With optPBE-vdW, we obtain for AsHf2 in #157 a D(E) averaged from about 0.4 eV below to about 0.4 eV above EF of 0.746 states/eV per atom.

Calculations on the (11-20) facet of Cl6Li2RbY in #148 (9.7 Å thin film) with HISS yield a theoretical minimum direct band gap of 6.604 eV.

With hybrid DFT (HSE06), we obtain for the (010) facet of AuCsSe3 in #15 (13.1 Å thin film) a surface energy of 0.10 J/m2.

Calculations on the (010) facet of Ga2Rh2Sr in #70 (5.2 Å thin film) with DFT (r2SCAN) yield a mean nearest-neighbour distance of 2.565 Å, a z_max − z_min of the slab's atomic positions of 3.734 Å and a smallest interatomic separation of 2.405 Å.

With r2SCAN+rVV10, we obtain for substitutional Ge on the Ga site in GaRu2Y5 in #69 (substituted fraction x = 1/4) a substitution energy E_sub of -0.58 eV.

With DFT (r2SCAN), we obtain for substitutional F on the O site (4-fold site) in CaCu2O3 in #59 (substituted fraction x = 1/24) a substitution energy E_sub of -0.83 eV.

Calculations on MnO4Ti in #119 with r2SCAN-L yield a largest local spin magnetic moment μ_spin of 2.702 μ_B.

Calculations on a neutral Co vacancy (site 3 of 3) in Co2FeHf3 in #164 (36-site supercell) with DFT (r2SCAN) yield a mean outward relaxation of the nearest neighbours around the defect of -0.043 Å and a maximum atomic displacement in the host lattice of 0.058 Å.